HSE06 predicts that F on O's site next to F on O's site in θ-Al2O3 (C2/m) (in its lowest form at each charge) (remark: not checked against measurements) has a transition level above valence band (0/-1) of 6.18 eV, a pressure coefficient of the transition level's height above the valence band (0/-1) of 18 meV/GPa and a pressure coefficient of the transition level's depth below the conduction band (0/-1) of 27 meV/GPa.